Compound  Space group  Theory  Remark  Result
LuSbBr$_{6}$  C2  rVV10  -  calculated bandgap 2.86 eV
Zn2Hg2SSe2Te  Pmm2  LDA  -  bulk modulus 62 GPa
CdZn$_{3}$STe$_{3}$  R3m  PBEsol+U+SOC  -  average volume per atom 27.2 Å³ per atom
Pt$_{5}$SiP  P4/mmm  MACE-MPA-0 (machine-learned potential)  without LO-TO splitting  ω$_{max}$(Γ) 379 cm⁻¹